Simulation summary

ScMgRh4In2 [P4/mmm] | r2SCAN meta-GGA | C_abs/V of a small sphere in water (400–700 nm): 16 μm²/μm³ | C_abs/V of a small sphere in water (700–1350 nm): 5.0 μm²/μm³
MgAg6In2 [P42/mnm] | r2SCAN meta-GGA | C_abs/V of a small sphere in water (400–700 nm): 16 μm²/μm³ | C_abs/V of a small sphere in water (700–1350 nm): 2.8 μm²/μm³
Cr3GeC2 [P63/mmc] | r2SCAN meta-GGA | C_abs/V of a small sphere in water (400–700 nm): 14 μm²/μm³ | C_abs/V of a small sphere in water (700–1350 nm): 5.3 μm²/μm³
Ca3InAl [Cmcm] | r2SCAN meta-GGA | C_abs/V of a small sphere in water (400–700 nm): 32 μm²/μm³ | C_abs/V of a small sphere in water (700–1350 nm): 6.3 μm²/μm³
Rb2Te2Se3 [C2/m] | r²SCAN+rVV10 | C_abs/V of a small sphere in water (400–700 nm): 27 μm²/μm³ | C_abs/V of a small sphere in water (700–1350 nm): 4.1 μm²/μm³
LiRhPtGa [F-43m] | r2SCAN meta-GGA | C_abs/V of a small sphere in water (400–700 nm): 18 μm²/μm³ | C_abs/V of a small sphere in water (700–1350 nm): 6.1 μm²/μm³
NiIr2 [I4/mmm] | r2SCAN meta-GGA | C_abs/V of a small sphere in water (400–700 nm): 8.7 μm²/μm³ | C_abs/V of a small sphere in water (700–1350 nm): 1.9 μm²/μm³
SrNi2Rh3 [P6/mmm] | r2SCAN meta-GGA | C_abs/V of a small sphere in water (400–700 nm): 13 μm²/μm³ | C_abs/V of a small sphere in water (700–1350 nm): 3.1 μm²/μm³